Na2BrF [P4/mmm], S substituting for Br, 1 in 8 by PBE -> total magnetization of the cell 1 μ_B, max. atomic spin moment ms 0.395 μ_B
NbMo2 [Fmmm, orthorhombic] by PBEsol -> a-axis length 3.167 angstrom, lattice parameter b 4.507 angstrom, cell length c 13.42 angstrom, ρ 9.872 g/cc, ⟨dNN⟩ 2.703 angstrom, shortest interatomic distance 2.678 angstrom
In3P2As [P3m1], (11-20) surface, 8.3 Å film by PBEsol -> VBM depth below vacuum 5.07 eV
TlInSe2 [I4/mcm], (101) surface, 5.1 Å film by PBEsol -> conduction band minimum below the vacuum level 3.62 eV